{"compound": "rocksalt lead(II) selenide", "system": "As_i", "method": "r2SCAN+rVV10 with HSE06 band edges", "remark": "a lower state may be missing; this method missed its lab check on levels", "zero-phonon transition energy for electron capture by the q = 0 defect [eV]": 0.38, "Franck–Condon relaxation energy on electron trapping by the 0 charge state [eV]": 0.15, "average phonon energy ⟨ħω⟩ for electron trapping at a defect of charge 0 [meV]": 13, "lower bound on the electron–phonon coupling strength (Huang–Rhys S) for electron capture at defect charge 0": 11.5, "configuration-coordinate crossing-point barrier for electron capture by the 0 charge state [eV]": 0.08, "PL FWHM (300 K, electron capture, initial charge 0) [eV]": 0.21}
{"compound": "hydroxylated hexagonal La2O3(0001), with 10.0 OH per nm²", "system": "surface O atom (bonded to O and 5 La; 3.5 Å below the adsorbate-free surface's top heavy atom) beside reacted ClF3 (split into ClF2 (on La) and F (on La)), coverage 0.83 per nm²", "method": "r2SCAN ΔSCF on r2SCAN+rVV10 geometries", "remark": "its lab check passed, but had no case like this; one of several forms of this termination; the surface is metastable, as it has a lower form; the substrate's O line converged slowly; other products may be lower; a little less sure, as it converged slowly", "ΔE_B(O 1s) relative to the substrate line [eV]": 3.06, "final-state relaxation term in BE(O 1s) − BE(substrate O 1s) [eV]": 0.43}
{"compound": "bare GaAs(110)", "system": "etch step *Ga + *AsH2 + HCl(g) → *Ga-Cl + AsH3(g) (HCl turning AsH2 into AsH3; once the site has reacted with 2 HCl), 1.35 nm² cell", "method": "RPBE//r2SCAN+rVV10", "remark": "not checked against measurements; a lower path may exist", "activation energy from the adsorbed state [eV]": 0.70, "transition-state energy minus the sum of the isolated reactant energies [eV]": 0.67, "activation energy of the reverse reaction starting from the adsorbed products [eV]": 0.42}
{"compound": "α-cristobalite SiO2(101) with 4.9 single silanols per nm²", "system": "reaction Al-O-H* + InMe3 → Al-O-InMe2* + CH4 (next cycle's ligand exchange; following O-H* + AlMe3 → O-AlMe2* + CH4 and then O-AlMe2* + H2O → O-AlMe(OH)* + CH4 and then O-AlMe(OH)* + H2O → O-Al(OH)2* + CH4; the grafted Al is bonded to one O and one OH of the surface), 1.63 nm² cell", "method": "r2SCAN+rVV10", "remark": "the reference surface relaxed to a lower form; the starting fragment isn't quite the equation's", "ΔZPE (adsorbed reactants → transition state) [eV]": -0.11, "ΔZPE (separated reactants → transition state) [eV]": -0.06, "ΔZPE of adsorption prior to reaction [eV]": 0.05, "ΔE_ZPE of reaction, separated products minus separated reactants [eV]": 0.04}
{"compound": "amorphous Ga-Zn-O with Ga:Zn = 2:1", "system": "O atom (bonded to 2 Ga and 1 Zn; 2.20 Å from the defect) at an O vacancy (charge +2; the missing O was bonded to 2 Ga and 1 Zn; nearest metals Ga at 1.9 Å, Ga at 2.1 Å, Zn at 2.5 Å, Ga at 3.4 Å and Ga at 3.5 Å)", "method": "HSE06 on r2SCAN geometries", "remark": "such values missed their lab check; a learned potential made the glass", "C_Q(¹⁷O) [MHz]": 5.84}
{"compound": "IrO2", "space_group": "P42/mnm", "system": "Mo migration by the vacancy mechanism, on Ir's site, paired with a vacancy of Ir, rich limits set by the pure elements or spontaneous vacancies, ignoring other compounds", "method": "r²SCAN", "remark": "this method missed its lab check; a lower path may be missing; diffusion in real samples may be far faster", "activation energy of diffusion with equilibrium vacancies, Ir-rich [eV]": 7.93, "activation energy of diffusion with equilibrium vacancies, O-rich [eV]": 5.08}
{"compound": "Si dangling bond (backed by three Si) with N in place of the Si near the interface of SiO2 on Si0.75Ge0.25(001) strained to Si", "system": "at a depth of 0.8 Å in the Si0.75Ge0.25 from interface 2", "method": "HSE", "remark": "one site in one model", "total spin magnetization in charge state -1 [μ_B]": 1, "shortest bond length of the N atom, to Si, charge state -1 [angstrom]": 1.838, "Q(N) from IAO analysis, charge state -1 [e]": -0.99, "largest Hirshfeld atomic magnetic moment, on Si, in charge state -1 [μ_B]": 0.15}
{"compound": "AlMo3", "space_group": "Pm-3n, #223", "system": "Cr3Si structure, under uniaxial tensile stress along [110]", "method": "GGA-PBEsol", "σ_true at 1% tensile strain [GPa]": 3.04, "σ_true at 2.5% tensile strain [GPa]": 7.29, "σ_true at 5% tensile strain [GPa]": 13.6, "σ_true at 7.5% tensile strain [GPa]": 18.9, "σ_true at 10% tensile strain [GPa]": 23.2, "σ_true at 12.5% tensile strain [GPa]": 26.5}
{"compound": "Si2CN4", "space_group": "Aea2", "system": "Be on Si's site", "method": "r²SCAN", "net atomic charge of Be from Bader analysis, defect charge state -2 [e]": 1.75}
{"compound": "amorphous SiO2 on an amorphous InGaZnO4 substrate (structural model 2)", "system": "In atom (bonded to 5 O at 2.06 to 2.27 Å and 1 F at 2.37 Å; bonded to the added F; 2.6 Å into the amorphous InGaZnO4 from the interface) at an O vacancy with added F (charge +1; 1.9 Å into the amorphous InGaZnO4 from the interface) in a stack", "method": "HSE", "remark": "one small model of the interface", "In IAO charge (ground state) [e]": 1.25}
{"compound": "short-circuited Cu(111)/Hf0.5Zr0.5O2(001)/Cu(111) capacitor with a polar Pca2_1 film", "system": "8 cation planes thick, ordered alloy, fcc Cu strained to fit the film, abrupt single-domain model, polarization counted from cubic fluorite, polarized from bottom to top, with one O moved from the film's outermost layer into the electrode at the bottom interface, one per 79 Å², neutral cell", "method": "r2SCAN+rVV10", "remark": "not checked against measurements; the moved atom left the layer that it was put in", "distance from the vacancy to the nearest O atom after relaxation [angstrom]": 2.37, "distance from the vacancy to the nearest Hf atom after relaxation [angstrom]": 2.00, "distance from the vacancy to the nearest Cu atom after relaxation [angstrom]": 1.54, "relaxed O–Zr nearest-neighbor distance of the moved O [angstrom]": 2.12, "distance from the moved O to the nearest O (after relaxation) [Å]": 2.44, "relaxed O–Hf nearest-neighbor distance of the moved O [angstrom]": 2.31}
{"compound": "anatase TiO2 co-doped with 2 Y and 1 W on Ti sites per 16 formula units", "system": "lowest-energy config. found, stress σ = 0, s.g. P1", "method": "r2SCAN+rVV10", "remark": "not checked against measurements", "relative contribution of O orbitals to the VB edge": 0.95, "Ti-projected weight of the conduction band edge": 0.91}